Simulation summary

Task: estimate the r2SCAN+rVV10 result for Zn13K2Se14 (P-4m2, No. 115).
Answer: crystallographic density Dx 5.05 g/cc, energy above the convex hull of competing phases 36 meV/atom and energy of cohesion 2.98 eV per atom

As measured, MgO (Fm-3m) has a density of 3.58 g/cm³ (Irtran 5) and a cohesive energy of 1000 kJ/mol (not a direct heat of vaporisation).
Task: estimate the r2SCAN result for MgO (R-3m).
Answer: crystallographic density Dx 3.59 g/cc, energy above the convex hull of competing phases 47 meV/atom and energy of cohesion 5.20 eV per atom

Q: What does r2SCAN+U give for TiBa3O5 (P4/ncc, No. 130)?
A: The crystallographic density Dx is 5.55 g/cc and the energy above the convex hull of competing phases is -11 meV/atom.

Q: What does r2SCAN give for Pt3Nd5 (P63/mcm, No. 193)?
A: The crystallographic density Dx is 10.31 g/cc, the energy above the convex hull of competing phases is 39 meV/atom and the Fermi-level density of states is 0.73 per eV per atom.

Task: estimate the r2SCAN+rVV10 result for SnCaAs2 (R-3m, No. 166).
Answer: crystallographic density Dx 5.29 g/cc, energy above the convex hull of competing phases 129 meV/atom, energy of cohesion 3.55 eV per atom and Fermi-level density of states 0.21 per eV per atom

Q: What does r2SCAN give for Pd3Ni (P-3m1, No. 164)?
A: The crystallographic density Dx is 11.10 g/cc, the energy above the convex hull of competing phases is 17 meV/atom, the energy of cohesion is 4.24 eV per atom and the Fermi-level density of states is 0.81 per eV per atom.

Q: What does r2SCAN+U+rVV10 give for MgCu14O16 (P1, No. 1)?
A: The crystallographic density Dx is 6.19 g/cc, the energy above the convex hull of competing phases is 55 meV/atom and the Fermi-level density of states is 0.07 per eV per atom.

Q: What does r2SCAN give for AlOsTaGe (P4/nmm, No. 129)?
A: The crystallographic density Dx is 13.04 g/cc, the energy above the convex hull of competing phases is 142 meV/atom, the energy of cohesion is 6.23 eV per atom and the Fermi-level density of states is 0.37 per eV per atom.

Experimentally, TaN (hexagonal, P-62m) has a cohesive energy of 7.8 eV per atom (atomization enthalpy at 298 K, thermochemical cycle). Experimentally, TaN (phase not stated) has a density of 13.8 g/cm³ (given as specific gravity).
Q: What does r2SCAN give for θ-tantalum(III) nitride (P-6m2, No. 187) (NM calculation)?
A: The crystallographic density Dx is 15.03 g/cc, the energy of cohesion is 7.71 eV per atom and the Fermi-level density of states is 0.027 per eV per atom.

Q: What does r2SCAN give for GaNi8Si15 (F-43m, No. 216)?
A: The crystallographic density Dx is 5.09 g/cc, the energy above the convex hull of competing phases is -6 meV/atom, the energy of cohesion is 4.95 eV per atom and the Fermi-level density of states is 0.23 per eV per atom.

Task: estimate the r2SCAN+rVV10 result for Sm4(HO2)(SeO3)4(OH)3·4H2O (P1).
Answer: crystallographic density Dx 4.67 g/cc and energy above the convex hull of competing phases 47 meV/atom

Q: What does r2SCAN give for AlZn2NaTe4 (I-4, No. 82)?
A: The crystallographic density Dx is 4.60 g/cc, the energy above the convex hull of competing phases is 66 meV/atom and the energy of cohesion is 2.72 eV per atom.

Task: estimate the r2SCAN result for ZnCd7Se8S8 (R3, No. 146).
Answer: crystallographic density Dx 5.34 g/cc, energy above the convex hull of competing phases 96 meV/atom and energy of cohesion 2.65 eV per atom

Experiment gives AlBiO3 (perovskite, R3c) a density of 8.201 g/cm³ (from unit-cell volume).
Q: What does r2SCAN give for AlBiO3 (Cmc21, No. 36)?
A: The crystallographic density Dx is 7.78 g/cc and the energy of cohesion is 5.09 eV per atom.

Task: estimate the r2SCAN+rVV10 result for Ca2Na2SiTe (R-3m, No. 166).
Answer: crystallographic density Dx 2.53 g/cc, energy above the convex hull of competing phases 61 meV/atom and energy of cohesion 3.13 eV per atom

Q: What does r2SCAN give for Li2Cu2Mg2PH4Cl9 (P1)?
A: The crystallographic density Dx is 2.41 g/cc, the energy above the convex hull of competing phases is 34 meV/atom and the energy of cohesion is 3.18 eV per atom.

As measured, CaLu2Te4 (rhombohedral) has a density of 6.42 g/cm³.
Q: What does r2SCAN+rVV10 give for CaLu2Te4 (R-3m)?
A: The crystallographic density Dx is 6.57 g/cc, the energy above the convex hull of competing phases is 55 meV/atom and the energy of cohesion is 4.66 eV per atom.

Q: What does optB86b-vdW give for Hf3HSe2 (Imm2, No. 44)?
A: The crystallographic density Dx is 11.07 g/cc and the Fermi-level density of states is 0.365 per eV per atom.

Q: What does r2SCAN give for Al2BiSb (P-4m2)?
A: The crystallographic density Dx is 5.19 g/cc, the energy above the convex hull of competing phases is 5 meV/atom and the energy of cohesion is 3.14 eV per atom.

Task: estimate the r2SCAN+U result for Al2CuO4H (R-3m, No. 166).
Answer: crystallographic density Dx 4.32 g/cc and energy above the convex hull of competing phases 17 meV/atom

Q: What does r2SCAN give for Nb3Pb2AgO10 (P3m1, No. 156)?
A: The crystallographic density Dx is 7.16 g/cc and the energy of cohesion is 5.80 eV per atom.

Task: estimate the r2SCAN result for Pd2Mg3 (P4/mbm, No. 127).
Answer: crystallographic density Dx 5.42 g/cc, energy above the convex hull of competing phases 52 meV/atom, energy of cohesion 3.22 eV per atom and Fermi-level density of states 0.41 per eV per atom

Q: What does r2SCAN+rVV10 give for Be7H4Te5 (P1, No. 1)?
A: The crystallographic density Dx is 4.31 g/cc and the energy of cohesion is 3.38 eV per atom.

Task: estimate the r2SCAN result for AgYS2 (R-3m, No. 166).
Answer: crystallographic density Dx 4.02 g/cc, energy above the convex hull of competing phases 46 meV/atom and energy of cohesion 4.74 eV per atom

In experiments on BaBe2(PO4)2 (minjiangite, P6/mmm), the density is 3.49 g/cm³ (single crystal, calculated from X-ray cell).
Task: estimate the r2SCAN result for BaBe2(PO4)2 (P-3).
Answer: crystallographic density Dx 3.48 g/cc and energy of cohesion 5.92 eV per atom

When Ag2Te (P21/c) is measured, the density is 8.4 g/cm³ (hessite, monoclinic, specific gravity of mineral) and the cohesive energy is 2.82 eV per atom (heats of formation).
Q: What does r2SCAN+rVV10 give for hessite (disilver telluride)?
A: The crystallographic density Dx is 8.42 g/cc, the energy above the convex hull of competing phases is -45 meV/atom, the energy of cohesion is 3.01 eV per atom and the Fermi-level density of states is 0.02 per eV per atom.

Task: estimate the r2SCAN result for V2Sb (I4/mmm, No. 139).
Answer: crystallographic density Dx 6.41 g/cc, energy of cohesion 4.03 eV per atom and Fermi-level density of states 0.591 per eV per atom

Q: What does r2SCAN give for WHf11Sc12N24 (P-6m2, No. 187)?
A: The crystallographic density Dx is 9.23 g/cc, the energy above the convex hull of competing phases is 29 meV/atom, the energy of cohesion is 7.06 eV per atom and the Fermi-level density of states is 0.13 per eV per atom.

Task: estimate the r2SCAN+rVV10 result for Ta2CSeS (P321, No. 150).
Answer: crystallographic density Dx 9.48 g/cc, energy above the convex hull of competing phases 0 meV/atom and energy of cohesion 7.04 eV per atom

Task: estimate the r2SCAN+rVV10 result for Ta2TiSi6 (Cmcm, No. 63).
Answer: crystallographic density Dx 7.32 g/cc, energy above the convex hull of competing phases 150 meV/atom, energy of cohesion 5.98 eV per atom and Fermi-level density of states 0.43 per eV per atom

Q: What does r2SCAN+rVV10 give for CdKBrCl2 (Pnma, No. 62) (NM calculation)?
A: The crystallographic density Dx is 3.68 g/cc and the energy of cohesion is 2.92 eV per atom.

Measurements on Sc2O3 (Ia-3) find a density of 3.864 g/cm³ (powder, given as specific gravity).
Task: estimate the r2SCAN+U result for cubic scandium sesquioxide (NM calculation).
Answer: crystallographic density Dx 3.85 g/cc